DFT results

orthorhombic ScInS₃ (#36), two-dimensional (2D) nanosheet, thickness 1 layer; TM; EA: 4.39 eV
In₂SSe₂, As_Se center (site 1 of 2) in a sheet, 1 in every 8 substituted; TASK (remark: doubtful); EA: 4.68 eV
(100)-oriented orthorhombic Pb₂SSe surface (#31), 4.3 Å thick film; DFT-PBEsol; EA: 3.27 eV
(010)-oriented monoclinic SrTlO₂Br surface (#11), 8.7 Å thick film; LAK; EA: 3.27 eV
(110)-oriented tetragonal Hg₂SeTe surface (#122), 6.7 Å thick film; DFT-HSE06; EA: 4.16 eV
(010)-oriented orthorhombic SrCaMgP₂ surface (#36), 8.2 Å thick film; DFT-HSE06; EA: 1.69 eV
IrAsTe (Pca21), (010) surface, 18.5 Å film; HISS+SOC; EA: 4.11 eV
trigonal La₂SnI₂ (#164), two-dimensional (2D) nanosheet, thickness 1 layer; HSEsol; EA: 4.21 eV